{"compound": "Zr₅Sn₃C", "space_group": "P6₃/mcm", "system": "Heᵢ", "method": "r²SCAN", "He-induced change in net cell magnetic moment (one atom added) [Bohr magnetons]": 0.00}
{"compound": "Dy3YSe6", "space_group": "R3", "method": "r²SCAN", "bulk modulus K [GPa]": 65}
{"compound": "NaInGe₂O₆ pyroxene", "method": "HSE", "heat of formation [eV atom⁻¹]": -1.8}
{"compound": "Ni₂Pt", "space_group": "C2/m", "method": "r²SCAN", "atomic volume [A^3/atom]": 12}
{"compound": "Ni2V8O15", "space_group": "C2/c", "system": "neutral O vacancy", "method": "r²SCAN", "vacancy-induced change in total magnetic moment [Bohr magnetons]": 2}
{"compound": "LiSc₆RhBr₁₂", "space_group": "R3̄", "method": "r²SCAN", "total magnetic moment per atom [μB/atom]": 0.0}
{"compound": "LiNi₃Mo₄O₁₆", "space_group": "P2", "method": "r²SCAN", "atomic volume [A^3/atom]": 10}
{"compound": "uranyl sulphate (UO₂(SO₄))", "space_group": "P2₁/c", "method": "HSE", "calculated band gap E_g [eV]": 4.1}
{"compound": "SrBi2O6", "space_group": "P-31m", "method": "HSE06+D3", "calculated minimum direct band gap [eV]": 3.15, "calculated band gap in the presence of spin-orbit coupling [eV]": 3.05, "mass density [g/cm3]": 7.22, "energy relative to competing phases [meV/atom]": 45, "lab value": "optical gap 1.93 eV (diffuse reflectance)"}
{"compound": "ScGaS₃", "space_group": "P3c1", "method": "r²SCAN+rVV10", "interlayer slip barrier per unit area [meV/Å²]": 0.44}
{"compound": "fcc thorium", "system": "(311) face", "method": "r²SCAN", "electron work function [eV]": 3.3, "lab value": "Th (Fm-3m): work function 3.3 eV (polycrystal)"}
{"compound": "Zr2FeNiSb2", "space_group": "I-42d", "method": "evGW0 from r²SCAN", "lowest direct quasiparticle bandgap at the evGW₀ level [eV]": 1.15}